Calculated properties

Task: estimate the LDA result for SrCaC2O6 (Pmc21) (+0.75% biaxial strain in the (001) plane).
Answer: calculated min. direct gap 4.674 eV

Q: What does MACE-MPA-0 (machine-learned potential) give for Pb2ZrTiO6 (Pmm2) (+3.38% shear strain between [100] and [001])?
A: The strain energy per atom is 1.017 meV atom⁻¹ and the tangential stress is 0.748 GPa.

Task: estimate the r2SCAN result for Mn₅FeSn₂ (Amm2) (on the lattice of Mn5FeGe2).
Answer: avg. NN distance rNN 2.611 Å and average of the 12 shortest interatomic distances from the Sn site 2.717 Å

Q: What does PBEsol give for Mg3B2O6 (Pnnm) (-4.5% biaxial strain in the (010) plane, other dimensions held)?
A: The hole effective mass mh* harmonically averaged over directions is 2.474 m0, the strain energy per atom is 48.81 meV atom⁻¹ and the mean in-plane normal stress in the tension-positive convention is -20.16 GPa.